First-principles data

compound, symmetry, method, remark, magnetic moment [μB per atom]
LiNbO3-type FeO3Sc, -, PBEsol, the magnetic order is undecided, 0.00
tetragonal Ir8PbW, I4/mmm, r²SCAN, -, 0.00
Ni3Pd2Ga10, R-3m, r²SCAN, -, 0.00
rhombohedral C2Mo2O2W, R-3m, r²SCAN, -, 0.00
orthorhombic lead pyroarsenate, Imma, r²SCAN, -, 0.00
tetragonal CaO2Rb2, I-42d, r²SCAN, -, 0.00
monoclinic Hf2O5Pb, P2_1/c, r²SCAN, -, 0.00
tetragonal CoNdOsSi2, I-4m2, r²SCAN, 4f moments left out, 0.00